Simulation summary

1. a free-standing (001) film of 6 cation layers cut from polar orthorhombic (Pca21) HfO2, polar axis c, 1×2 cell, with 2 × (OH⁻ added on the positive face and H⁺ added on the negative face), doped with 1 Be for Hf and 1 O vacancy per 52 Å² cell, dopants in the outermost cation layer at the polarization's negative face: LDA on r²SCAN+rVV10 geometries (remark: the same calculation in r2SCAN+rVV10 missed its lab check; includes a lasting rearrangement of the host; includes a rearrangement of a face with the dopants in the middle) segregation energy from the film's middle (negative if favorable) -1.416 eV per Be
2. M-phase (P21/c) ZrO2 (001) film with 6 layers of metal ions and vacuum on both sides, (2×1) surface supercell, unpassivated, 1 Be_Zr + 1 V_O per 54 Å², dopants in the top cation layer: r²SCAN+rVV10 (remark: this method missed its lab check; the doped film is only metastable with the dopants in the middle) segregation energy from the film's middle (negative if favorable) -1.868 eV per Be